Formula  Symmetry  Case  Method  Remark  Result
(10$\bar{1}$0)-oriented WCoGe surface  P$\bar{6}$2m, hexagonal  5.2 Å thick  HSE  doubtful: it includes the strain energy of another functional's geometry  surface energy σ 2.07 J/m^2
Ba$_2$SnBi$_2$  Immm, orthorhombic  -  r²SCAN  -  average DOS within approximately ±0.2 eV of the Fermi level 0.436 states/eV per atom
Tl2Cu2ZrS4  C2/m  -  r²SCAN  -  calculated max. energy gap near E$_F$ 0.432 eV; calculated energy of the lowest unoccupied state relative to the highest occupied state 0.432 eV
(11$\bar{2}$0)-oriented CaAlSiH surface  P3m1, trigonal  4.1 Å thick  LDA  -  calculated minimum direct energy gap 1.012 eV